Simulation summary

Within PBEsol, NiIn2Te4 (space group C2, No. 5) is found to have an a of 8.406 angstrom, a lattice constant b of 11.94 angstrom, a lattice constant c of 5.913 angstrom, a mass per unit volume of 6.274 g/cm^3, a mean nearest-neighbour distance of 2.563 angstrom and a mean interatomic distance between nickel and its 4 nearest neighbouring atoms of 2.457 angstrom.
Cu substituting for Ir in Mg5IrPd4 (space group P4/mmm) (1 in 4) was studied in r²SCAN, where its a equals 3.176 angstrom, its lattice constant c equals 15.34 angstrom, its average distance from the dopant site to its 8 nearest neighbors equals 2.712 angstrom and its relative change in mean atomic volume equals 0.124 %.